First-principles data

Ag3BaIn4 (space group P4/mmm, No. 123), Cs substitutional on Ba (Cs_Ba), site fraction 1/4 by r²SCAN => substitution energy 1.80 eV
AgN2Ta (space group I-42d, No. 122) by WC (remark: doubtful: it includes the strain energy of another functional's geometry) => energy of formation -0.49 eV per atom
RuTa2W2 (space group I4/mmm, No. 139), Mn substitutional on Ru (Mn_Ru), site fraction 1/5 by GGA-PBEsol => density of states within about 0.4 eV of the Fermi level 0.644 states/eV per atom
As2Fe3PTi3 (space group P-6, No. 174) by GGA-PBEsol => energy of formation -0.89 eV per atom
Co4Mn3Pt (space group P-4m2, No. 115), Pd substitutional on Co (Pd_Co) (site 3 of 3), site fraction 1/16 by GGA-PBEsol (remark: doubtful) => largest spin moment on one atom 2.862 μB
P2PtSi3 (space group P1, No. 1) by r2SCAN+SOC => calculated widest gap near the Fermi level 0.685 eV, calculated gap between filled and empty levels 0.685 eV
CoCuLuP2 (space group I-4m2, No. 119) by GGA-PBEsol => volume 13.5 Å³ per atom
TiMnRuSn (space group F-43m) by GGA-PBEsol => lattice constant a 6.146 Å, density 9.228 g/cm³, mean distance to the nearest neighbour 2.661 Å, shortest distance between two atoms 2.661 Å
Ge2NbO8Y (space group I-4m2, No. 119) by HSE => calculated widest gap near the Fermi level 4.543 eV, calculated gap between filled and empty levels 4.543 eV
Sc5P4O (space group I4), V substituting for Sc (13-fold site), 1 in 15 by vdW-DF (remark: doubtful: it includes the strain energy of another functional's geometry) => substitution energy 2.35 eV
Pd8Al, (001) film, about 8 Å thick, with Ga for the outermost Al by GGA-PBEsol => density of states within about 0.2 eV of the Fermi level 1.232 states/eV per atom
Ge13Si (space group R3, No. 146), Al substitutional on Ge (Al_Ge) (site 5 of 5), site fraction 1/52 by vdW-DF-cx => calculated gap between filled and empty levels 0.000 eV